Simulation summary

At the B3LYP-D4/C-PCM level, the first intermediate in the aqueous cleavage of the Si-Si bond of SiH2(SiH3)-SiH3 (a cluster model of silicon) by OH⁻ (3 further explicit waters, etchant at 1 mol/L, associative path; at this point: adduct) shows a Si-Si bond distance (bond to the leaving group) of 2.349 Å, a new-bond length d(Si–O) of 1.909 Å and an entering group–reaction centre–leaving group bond angle of 95 degrees. At the B3LYP-D4/C-PCM level, the second intermediate in the aqueous cleavage of the Si-Si bond of SiH2(SiH3)-SiH3 (a cluster model of silicon) by OH⁻ with N(CH3)4⁺ (3 further explicit waters, etchant at 1 mol/L, its parts already together, associative path; at this point: with the bond broken and a new group on the center) shows a Si-Si bond distance (bond to the leaving group) of 4.129 Å, a new-bond length d(Si–O) of 1.664 Å and an entering group–reaction centre–leaving group bond angle of 45 degrees. At the B3LYP-D4/C-PCM level, Si(GeH3)2(OH)–SiH3 in an aqueous environment (before any attack on the bond shown by the dash) shows a Si-Si bond distance (bond to the leaving group) of 2.346 Å. According to B3LYP-D4/C-PCM, the second transition state in the aqueous cleavage of the Si-Si bond of Si(SiH3)3-SiH3 (a cluster model of silicon) by water (3 further explicit waters, in pure water, direct path with no adduct; at this point: 2 H transfers) has a Si-Si bond distance (bond to the leaving group) of 3.981 Å and a magnitude of the imaginary frequency ν‡ of 757 cm⁻¹. According to B3LYP-D4/C-PCM, the second intermediate in the aqueous cleavage of the Si-Si bond of Si(SiH3)F2-SiH3 (a cluster model of silicon) by HF2⁻ with NH4⁺ (3 further explicit waters, etchant at 1 mol/L, its parts already together, associative path; at this point: with the bond broken and a new group on the center) has a Si-Si bond distance (bond to the leaving group) of 4.089 Å. According to B3LYP-D4/C-PCM, the first transition state in the aqueous cleavage of the Si-Si bond of SiH(OH)2-SiH3 (a cluster model of silicon) by HF2⁻ (3 further explicit waters, etchant at 1 mol/L, associative path; at this point: Si-F forms) has a Si-Si bond distance (bond to the leaving group) of 2.340 Å, a magnitude of the imaginary frequency ν‡ of 88 cm⁻¹, a length of the forming Si–F bond of 2.556 Å and a bond angle between the attacking and departing groups of 70 degrees. According to B3LYP-D4/C-PCM, the intermediate in the aqueous oxidation of the Si-Si bond of Si(SiH3)2(OH)-SiH3 (a cluster model of silicon) by HO2⁻ (6 further explicit waters, etchant at 1 mol/L, multistep oxidation; at this point: adduct) has a Si-Si bond distance (bond to the leaving group) of 2.351 Å. According to B3LYP-D4/C-PCM, the intermediate in the aqueous cleavage of the Si-Si bond of Si(SiH3)F2-SiH3 (a cluster model of silicon) by HF (2 further explicit waters, etchant at 1 mol/L, associative path; at this point: adduct) has a Si-Si bond distance (bond to the leaving group) of 2.350 Å.